DFT results

| formula | case | method | remark | result |
|---|---|---|---|---|
| first activated complex in the rupture of the Si-N bond of the SiCN model cluster Si(CH3)(OH)2-NHSiH3 by the combined action of HF and H3O⁺ in aqueous medium | 3 further explicit waters, etchant at 1 mol/L, its parts already together, associative path; at this point: Si-F forms and 2 H transfers | ωB97M-V/SMD//B3LYP-D4 | - | Si-N Wiberg bond order (bond to the leaving group) 0.54; intrinsic atomic orbital charge on the central Si 1.79 e; intrinsic atomic orbital charge on the leaving N -0.95 e; Si-F Wiberg bond order (forming bond) 0.15 |
| first intermediate in the aqueous cleavage of the Si-N bond of Si(NH2)F2-NHSiH3 (a cluster model of silicon nitride) by F⁻ | 3 further explicit waters, etchant at 1 mol/L, associative path; at this point: adduct | ωB97M-V/SMD//B3LYP-D4 | - | Si-N Wiberg bond order (bond to the leaving group) 0.76; intrinsic atomic orbital charge on the central Si 1.88 e; intrinsic atomic orbital charge on the leaving N -1.19 e; Si-O Wiberg bond order (new bond) 0.44 |
| the second intermediate in the aqueous cleavage of the Si-N bond of Si(NH2)F2-NH2 (a cluster model of silicon nitride) by HF with H3O⁺ | 3 further explicit waters, etchant at 1 mol/L, its parts already together, associative path; at this point: adduct | ωB97M-V/SMD//B3LYP-D4 | - | Si-N Wiberg bond order (bond to the leaving group) 0.45; intrinsic atomic orbital charge on the central Si 1.97 e; intrinsic atomic orbital charge on the leaving N -0.78 e |
| third activated complex formed as the NH2O⁻ ion breaks the Si–N bond of Si(OH)3-NH2 (a cluster mimicking silicon nitride) in aqueous solution | 3 further explicit waters, etchant at 1 mol/L, associative path; at this point: H transfer | ωB97M-V/SMD//B3LYP-D4 | - | Si-N Wiberg bond order (bond to the leaving group) 0.37; intrinsic atomic orbital charge on the central Si 1.83 e; intrinsic atomic orbital charge on the leaving N -0.77 e |
| fourth intermediate in the aqueous cleavage of the Si-N bond of Si(NH2)2F-NHSiH3 (a cluster model of silicon nitride) by H3PO4 | 4 further explicit waters, etchant at 1 mol/L, associative path; at this point: adduct | ωB97M-V/SMD//B3LYP-D4 | - | Si-N Wiberg bond order (bond to the leaving group) 0.63; intrinsic atomic orbital charge on the central Si 1.79 e; intrinsic atomic orbital charge on the leaving N -1.16 e |
| the first transition state in the aqueous cleavage of the Si-N bond of Si(NHSiH3)(NH2)2-NHSiH3 (a cluster model of silicon nitride) by HF with H3O⁺ | 3 further explicit waters, etchant at 1 mol/L, its parts already together, associative path; at this point: Si-F forms | ωB97M-V/SMD//B3LYP-D4 | - | Si-N Wiberg bond order (bond to the leaving group) 0.83; intrinsic atomic orbital charge on the central Si 1.78 e; intrinsic atomic orbital charge on the leaving N -1.19 e; Si-F Wiberg bond order (forming bond) 0.11 |
| the second transition state in the aqueous cleavage of the Si-N bond of Si(NH2)2F-N(SiH3)2 (a cluster model of silicon nitride) by acid hydrolysis with H3O⁺ | 3 further explicit waters, etchant at 1 mol/L, associative path; at this point: H transfer | ωB97M-V/SMD//B3LYP-D4 | - | Si-N Wiberg bond order (bond to the leaving group) 0.73; intrinsic atomic orbital charge on the central Si 1.82 e; intrinsic atomic orbital charge on the leaving N -1.34 e |
| the second intermediate in the aqueous cleavage of the Si-N bond of Si(NH2)3-NH2 (a cluster model of silicon nitride) by F⁻ | 3 further explicit waters, etchant at 1 mol/L, associative path; at this point: adduct | ωB97M-V/SMD//B3LYP-D4 | - | Si-N Wiberg bond order (bond to the leaving group) 0.41; intrinsic atomic orbital charge on the central Si 1.76 e; intrinsic atomic orbital charge on the leaving N -0.79 e; Si-F Wiberg bond order (new bond) 0.47 |
| first intermediate in the aqueous cleavage of the Si-N bond of Si(OSiH3)(NH2)2-NHSiH3 (a cluster model of silicon oxynitride) by HF2⁻ | 3 further explicit waters, etchant at 1 mol/L, associative path; at this point: adduct | ωB97M-V/SMD//B3LYP-D4 | - | Si-N Wiberg bond order (bond to the leaving group) 0.76; intrinsic atomic orbital charge on the central Si 1.80 e; intrinsic atomic orbital charge on the leaving N -1.19 e; Si-F Wiberg bond order (new bond) 0.46 |
| fourth transition state in the aqueous cleavage of the Si-N bond of Si(NH2)2(OH)-NHSiH3 (a cluster model of silicon nitride) by HF with H3O⁺ | 3 further explicit waters, etchant at 1 mol/L, its parts already together, associative path; at this point: 3 H transfers | ωB97M-V/SMD//B3LYP-D4 | - | Si-N Wiberg bond order (bond to the leaving group) 0.61; intrinsic atomic orbital charge on the central Si 1.80 e; intrinsic atomic orbital charge on the leaving N -1.16 e |
| the fourth transition state in the aqueous cleavage of the Si-N bond of Si(NH2)2(OH)-NHSiH3 (a cluster model of silicon nitride) by H2O2 (keeping its O-O bond) | 3 further explicit waters, etchant at 1 mol/L, associative path; at this point: Si-N breaks | ωB97M-V/SMD//B3LYP-D4 | - | Si-N Wiberg bond order (bond to the leaving group) 0.19; intrinsic atomic orbital charge on the central Si 1.77 e; intrinsic atomic orbital charge on the leaving N -0.98 e |
| first intermediate of Si-N bond cleavage by HF in the silicon nitride cluster model Si(NH2)2(OH)-N(SiH3)2 in water | 3 further explicit waters, etchant at 1 mol/L, associative path; at this point: adduct | ωB97M-V/SMD//B3LYP-D4 | - | Si-N Wiberg bond order (bond to the leaving group) 0.66; intrinsic atomic orbital charge on the central Si 1.81 e; intrinsic atomic orbital charge on the leaving N -1.34 e; Si-F Wiberg bond order (new bond) 0.50 |
| the second transition state in the aqueous cleavage of the Si-N bond of SiF3-N(SiH3)2 (a cluster model of silicon nitride) by OH⁻ | 3 further explicit waters, etchant at 1 mol/L, associative path; at this point: Si-O forms | ωB97M-V/SMD//B3LYP-D4 | - | Si-N Wiberg bond order (bond to the leaving group) 0.65; intrinsic atomic orbital charge on the central Si 1.93 e; intrinsic atomic orbital charge on the leaving N -1.34 e; Si-O Wiberg bond order (forming bond) 0.12 |
| the first intermediate in the aqueous cleavage of the Si-N bond of Si(OH)3-NH2 (a cluster model of silicon nitride) by NH2O⁻ | 3 further explicit waters, etchant at 1 mol/L, associative path; at this point: adduct | ωB97M-V/SMD//B3LYP-D4 | - | Si-N Wiberg bond order (bond to the leaving group) 0.70; intrinsic atomic orbital charge on the central Si 1.82 e; intrinsic atomic orbital charge on the leaving N -1.01 e |
| first transition state for Si-N bond cleavage in the silicon nitride cluster model Si(NH2)F2-NH2 by H3PO4 in water | 3 further explicit waters, etchant at 1 mol/L, associative path; at this point: Si-O forms and H transfer | ωB97M-V/SMD//B3LYP-D4 | - | Si-N Wiberg bond order (bond to the leaving group) 0.91; intrinsic atomic orbital charge on the central Si 2.00 e; intrinsic atomic orbital charge on the leaving N -1.06 e; Si-O Wiberg bond order (forming bond) 0.04 |
| transition state 2 of the Si(NH2)3-N(CH3)SiH3 + HF2⁻ reaction in aqueous solution (Si–N scission, cluster model of SiCN) | 3 further explicit waters, etchant at 1 mol/L, associative path; at this point: H transfer | ωB97M-V/SMD//B3LYP-D4 | - | Si-N Wiberg bond order (bond to the leaving group) 0.48; intrinsic atomic orbital charge on the central Si 1.76 e; intrinsic atomic orbital charge on the leaving N -0.88 e |
| the fourth transition state in the aqueous cleavage of the Si-N bond of Si(OH)3-NH2 (a cluster model of silicon nitride) by OH⁻ | 3 further explicit waters, etchant at 1 mol/L, associative path; at this point: Si-N breaks | ωB97M-V/SMD//B3LYP-D4 | - | Si-N Wiberg bond order (bond to the leaving group) 0.19; intrinsic atomic orbital charge on the central Si 1.85 e; intrinsic atomic orbital charge on the leaving N -0.80 e |
| fourth transition state in the aqueous cleavage of the Si-N bond of Si(OSiH3)(NH2)2-NHSiH3 (a cluster model of silicon oxynitride) by water (helped by H3PO4) | 3 further explicit waters, etchant at 1 mol/L, associative path; at this point: H transfer | ωB97M-V/SMD//B3LYP-D4 | - | Si-N Wiberg bond order (bond to the leaving group) 0.64; intrinsic atomic orbital charge on the central Si 1.73 e; intrinsic atomic orbital charge on the leaving N -1.15 e |
| first transition state in the aqueous cleavage of the Si-N bond of SiH(OH)2-NHSiH3 (a cluster model of silicon nitride) by acid hydrolysis with H3O⁺ | 3 further explicit waters, etchant at 1 mol/L, associative path; at this point: Si-O forms | ωB97M-V/SMD//B3LYP-D4 | the vibrations don't confirm a saddle | Si-N Wiberg bond order (bond to the leaving group) 0.50; intrinsic atomic orbital charge on the central Si 1.62 e; intrinsic atomic orbital charge on the leaving N -0.94 e; Si-O Wiberg bond order (forming bond) 0.15 |
| eighth transition state in the aqueous cleavage of the Si-N bond of Si(NH2)3-NHSi(OH)3 (a cluster model of silicon nitride) by water (helped by H3PO4) | 3 further explicit waters, etchant at 1 mol/L, associative path; at this point: H transfer | ωB97M-V/SMD//B3LYP-D4 | - | Si-N Wiberg bond order (bond to the leaving group) 0.62; intrinsic atomic orbital charge on the central Si 1.75 e; intrinsic atomic orbital charge on the leaving N -1.10 e |
| fourth transition state in the aqueous cleavage of the Si-N bond of Si(NH2)3-N(SiH3)2 (a cluster model of silicon nitride) by F⁻ with NH4⁺ | 3 further explicit waters, etchant at 1 mol/L, its parts already together, associative path; at this point: Si-N breaks | ωB97M-V/SMD//B3LYP-D4 | - | Si-N Wiberg bond order (bond to the leaving group) 0.09; intrinsic atomic orbital charge on the central Si 1.83 e; intrinsic atomic orbital charge on the leaving N -1.37 e |
| fourth transition state in the aqueous cleavage of the Si-N bond of SiF3-N(SiH3)2 (a cluster model of silicon nitride) by acid hydrolysis with H3O⁺ | 3 further explicit waters, etchant at 1 mol/L, associative path; at this point: Si-N breaks | ωB97M-V/SMD//B3LYP-D4 | - | Si-N Wiberg bond order (bond to the leaving group) 0.16; intrinsic atomic orbital charge on the central Si 2.08 e; intrinsic atomic orbital charge on the leaving N -1.15 e |
| the first transition state in the aqueous cleavage of the Si-N bond of Si(OSiH3)3-NHSiH3 (a cluster model of silicon oxynitride) by HF | 3 further explicit waters, etchant at 1 mol/L, associative path; at this point: Si-F forms and H transfer | ωB97M-V/SMD//B3LYP-D4 | - | Si-N Wiberg bond order (bond to the leaving group) 0.75; intrinsic atomic orbital charge on the central Si 1.85 e; intrinsic atomic orbital charge on the leaving N -1.17 e; Si-F Wiberg bond order (forming bond) 0.22 |
| third transition state in the aqueous cleavage of the Si-N bond of Si(NHSiH3)2(NH2)-NH2 (a cluster model of silicon nitride) by acid hydrolysis with H3O⁺ | 3 further explicit waters, etchant at 1 mol/L, associative path; at this point: 2 H transfers | ωB97M-V/SMD//B3LYP-D4 | - | Si-N Wiberg bond order (bond to the leaving group) 0.70; intrinsic atomic orbital charge on the central Si 1.72 e; intrinsic atomic orbital charge on the leaving N -0.98 e |
| Si(NH2)F2-N(SiH3)2 dissolved in water | before any attack on the bond shown by the dash | ωB97M-V/SMD//B3LYP-D4 | - | Si-N Wiberg bond order (bond to the leaving group) 0.79; intrinsic atomic orbital charge on the central Si 1.95 e; intrinsic atomic orbital charge on the leaving N -1.35 e; HOMO energy -10.214 eV; LUMO energy (may be a diffuse state) 0.811 eV |
| first saddle point on the reaction path for Si–N bond rupture by HF in water-solvated Si(OH)3-NHSi(CH3)3 (cluster model for SiCN) | 3 further explicit waters, etchant at 1 mol/L, associative path; at this point: Si-F forms | ωB97M-V/SMD//B3LYP-D4 | - | Si-N Wiberg bond order (bond to the leaving group) 0.52; intrinsic atomic orbital charge on the central Si 1.88 e; intrinsic atomic orbital charge on the leaving N -0.93 e; Si-F Wiberg bond order (forming bond) 0.19 |
| first intermediate in the aqueous cleavage of the Si-N bond of SiF2-NH in the ring SiF2NH(SiH2NH)2 (a cluster model of silicon nitride) by HF with H3O⁺ | 3 further explicit waters, etchant at 1 mol/L, its parts already together, associative path; at this point: adduct | ωB97M-V/SMD//B3LYP-D4 | - | Si-N Wiberg bond order (bond to the leaving group) 0.69; intrinsic atomic orbital charge on the central Si 1.92 e; intrinsic atomic orbital charge on the leaving N -1.17 e |
| the second transition state in the aqueous cleavage of the Si-N bond of Si(NH2)3-NHSiF3 (a cluster model of silicon nitride) by acid hydrolysis with H3O⁺ | 3 further explicit waters, etchant at 1 mol/L, associative path; at this point: 3 H transfers | ωB97M-V/SMD//B3LYP-D4 | - | Si-N Wiberg bond order (bond to the leaving group) 0.67; intrinsic atomic orbital charge on the central Si 1.74 e; intrinsic atomic orbital charge on the leaving N -1.21 e |
| the first transition state in the aqueous cleavage of the Si-N bond of Si(OH)3-N(SiH3)2 (a cluster model of silicon nitride) by H2PO4⁻ | 3 further explicit waters, etchant at 1 mol/L, associative path; at this point: Si-O forms | ωB97M-V/SMD//B3LYP-D4 | - | Si-N Wiberg bond order (bond to the leaving group) 0.70; intrinsic atomic orbital charge on the central Si 1.84 e; intrinsic atomic orbital charge on the leaving N -1.34 e; Si-O Wiberg bond order (forming bond) 0.24 |
| the second transition state in the aqueous cleavage of the Si-N bond of Si(OH)3-NHSiH3 (a cluster model of silicon nitride) by HF with HCl | 3 further explicit waters, etchant at 1 mol/L, its parts already together, associative path; at this point: Si-N breaks | ωB97M-V/SMD//B3LYP-D4 | - | Si-N Wiberg bond order (bond to the leaving group) 0.21; intrinsic atomic orbital charge on the central Si 1.95 e; intrinsic atomic orbital charge on the leaving N -0.98 e |
| the third intermediate in the aqueous cleavage of the Si-N bond of Si(OSiH3)(NH2)2-NHSiH3 (a cluster model of silicon oxynitride) by H3PO4 | 3 further explicit waters, etchant at 1 mol/L, associative path; at this point: adduct | ωB97M-V/SMD//B3LYP-D4 | - | Si-N Wiberg bond order (bond to the leaving group) 0.68; intrinsic atomic orbital charge on the central Si 1.75 e; intrinsic atomic orbital charge on the leaving N -1.20 e |
| TS2 of Si-N scission by NH3(aq) (silicon nitride modeled as the cluster Si(NH2)2F-NHSiH3) | 3 further explicit waters, etchant at 1 mol/L, associative path; at this point: H transfer | ωB97M-V/SMD//B3LYP-D4 | - | Si-N Wiberg bond order (bond to the leaving group) 0.73; intrinsic atomic orbital charge on the central Si 1.78 e; intrinsic atomic orbital charge on the leaving N -1.18 e |